Simulation summary

PET-OMAD-S (machine-learned potential) predicts that ordered PdGe0.5Si0.5 (Pmn2_1) (+2% uniaxial deformation along [010]) has a mean atomic volume of 15.2 Å3/atom.